DFT results

Q: What does r2SCAN meta-GGA give for Rb₄RhO₄ (space group I4/m)?
A: The density is 3.98 g/cm³, the energy above competing phases is -67 meV/atom and the cohesive energy is 3.47 eV/atom.

Q: What does DFT (PBE) give for KB2PH8 (space group Imm2)?
A: The volume is 12.6 Å³/atom.

Q: What does DFT (PBE) give for NdMg3 (space group P63/mmc)?
A: The shear modulus is 15 GPa and the Young's modulus is 41 GPa.

Q: What does r2SCAN meta-GGA give for ThCoC2 (space group Amm2)?
A: The density is 9.96 g/cm³, the energy above competing phases is -35 meV/atom, the cohesive energy is 6.80 eV/atom and the states at Fermi level is 0.48 per eV per atom.